First-principles data

Compound & Space group & System & Theory & Remark & Result \\
\hline
the Al vacancy on Al/Pt-terminated fluorite PtAl2(110) & - & ideal cut & DFT (r2SCAN) & not checked against measurements; this ideal face wouldn't be stable in equilibrium & Vineyard attempt frequency (across [-110]) 9.1 THz; magnitude of the saddle's imaginary frequency (across [-110]) 3.0 THz \\
Si-terminated ZrSi2(021) surface with one Si atom at 5.3 Å depth replaced by Sb & - & axes c < a < b & r2SCAN+rVV10 on rescaled rev-vdW-DF2 geometries & the same calculation in rev-vdW-DF2 missed its lab check on pure metals & substitution energy (Sb taken from gaseous SbH3 minus 3/2 H2, Si returned to solid Si) -0.93 eV \\
amorphous HfO2 with 6.7 OH per nm² & - & reaction Ru(tmm)(CO)3 → Ru(tmm)(CO)2* + CO (Ru(tmm)(CO)3 = tricarbonyl(trimethylenemethane)ruthenium) at a full inhibitor layer of aniline (bound by aniline + OH* → C6H6N* + H2O; 4.2 per nm²), less one molecule per cell,, 1.19 nm² cell, gas at 10 Pa & transition-state theory on ωB97M-V//r2SCAN+rVV10 & not checked against measurements; from a constrained structure, not a true saddle; one patch of a glass that a learned potential made; with estimated vibrations & Arrhenius activation energy of the reaction from the adsorbed state (250 °C) 2.13 eV; log10 of the rate constant of the reaction from the adsorbed state in s⁻¹ (250 °C) -7.3; log10 of the reaction probability per collision (250 °C) -19.3 \\
the gas-phase dissociative ionization e⁻ + Pt(OAc) → Pt + OAc⁺ (rearranged) + 2 e⁻ & - & - & r2SCAN-D4//ωB97X-D3(BJ) & not checked against measurements; a ground state's spin is unsure & thermochemical threshold energy at 0 K 10.93 eV \\
Ge DB (Ge_2Si back-bonded) near SiO2/relaxed Si0.25Ge0.75(001) & - & 0.5 Å into the Si0.25Ge0.75 from interface 2, total charge 0, reaction: Ge• + H2O → Ge-OH + H & hybrid DFT (HSE06) & one path at one site in one model; the released atom ends up bonded, not free; not checked against measurements & energy of the initial state relative to the neutral dangling bond alone and H2O in the gas -0.01 eV; energy of the transition state relative to the neutral dangling bond alone and H2O in the gas 1.50 eV; energy of the final state relative to the neutral dangling bond alone and H2O in the gas 0.69 eV \\
a regular Al-O bond near the interface of amorphous Al2O3 on bixbyite In2O3(001) & - & 2.0 Å into the amorphous Al2O3 from interface 2, total charge 0, reaction: Al-O + H2 → Al-H + H-O & HISS + transition-state theory with a kT/h prefactor & one path at one site in one model; may include a change elsewhere in the stack; not checked against measurements & log10 of the zero-point-corrected forward rate per second (at 125 °C) 8.2; log10 of the zero-point-corrected forward rate per second (at 400 °C) 10.4; log10 of the zero-point-corrected reverse rate per second (at 125 °C) 5.5; log10 of the zero-point-corrected reverse rate per second (at 400 °C) 8.8 \\
cubic AuAl2 & Fm-3m, No. 225 & exchange of a host Au atom with a neighboring Au vacancy, jump vector (0, 0.5, 0.5) in fractional coordinates, jump length 4.25 Å & LAK + a wind-force scattering model & the same calculation in r2SCAN missed its lab check & electron-wind coefficient K, the wind's effective charge times the resistivity (negative if pushed along the electron flow) (current along the jump) -252 μΩ cm \\
fluorinated (10-10)-oriented wurtzite ZnO, fluorine areal density 11.9×10¹⁴ cm⁻² & - & reaction Zn(TMEDA)* + 2 F* → Zn vacancy + ZnF2(TMEDA)(g) (TMEDA = tetramethylethylenediamine) at a top Zn atom (originally bonded to 4 F and 1 O), 1.34 nm² surface cell & rev-vdW-DF2//r2SCAN+rVV10 & not checked against measurements; a state may be metastable; the surface is metastable, as it has a lower form & desorption energy of the etch product 2.27 eV \\
low-density amorphous InGaZnO4 (4.75 g/cm³) & - & O atom (neighbours Ga at 1.80 Å (which has 4 O), In at 2.16 Å (5 O), In at 2.25 Å (4 O); 3.26 Å from the defect) at an O vacancy (charge +1; the missing O was bonded to 1 In and 2 Zn; nearest metals In at 1.9 Å, Zn at 2.4 Å, Zn at 2.7 Å, Ga at 3.2 Å and Ga at 3.4 Å) & DFT (r2SCAN) & not checked against measurements; a learned potential made the glass; this form is never the stable one in HSE06 & isotropic ¹⁷O hyperfine coupling -63.0 MHz; principal ¹⁷O hyperfine value (smallest in size) -51.9 MHz; principal ¹⁷O hyperfine value (middle in size) -52.5 MHz; principal ¹⁷O hyperfine value (largest in size) -84.6 MHz \\
Ti substituting for Si at the (011) twin boundary in C54 TiSi2 & - & 3.53 solute atoms per nm², with a the shortest axis and c the longest & r2SCAN + Landauer transport & this method missed its lab check on pure metals' clean boundaries; may not be converged & specific resistance added to the clean boundary's 0.886 fΩ m²; specific resistance 1.71 fΩ m²; mean electron reflection probability 51.2 %; Landauer conductance per area 0.2986 ×10¹⁵ S/m² \\
amorphous phase of In-Ga-Zn-O with 1:2:1 cation stoichiometry & - & Ga atom (bonded to 5 O; 3.43 Å from the defect) at interstitial H (charge -1; as H on metal; nearest metals Ga at 1.6 Å, Zn at 2.1 Å, Ga at 2.7 Å, Ga at 3.1 Å and Ga at 3.2 Å) & HSE06 on r2SCAN geometries & such values missed their lab check; a learned potential made the glass; usually not the lowest form at this charge; includes a lasting rearrangement of the glass & quadrupole coupling C_Q of ⁷¹Ga -21.0 MHz \\
the gas-phase addition MoO2Br2 + HCl → MoO(OH)Br2Cl & - & - & transition-state theory with Eckart tunneling on PBE0-D3(BJ)//ωB97X-D3(BJ) & not checked against measurements; part of the path wasn't followed, so the barrier may be higher; may be far slower at low pressure & log10 of the rate constant in cm³ molecule⁻¹ s⁻¹ (100 °C, high-pressure limit) -20.8; log10 of the rate constant in cm³ molecule⁻¹ s⁻¹ (200 °C, high-pressure limit) -19.3; log10 of the rate constant in cm³ molecule⁻¹ s⁻¹ (300 °C, high-pressure limit) -18.3; log10 of the rate constant in cm³ molecule⁻¹ s⁻¹ (400 °C, high-pressure limit) -17.5 \\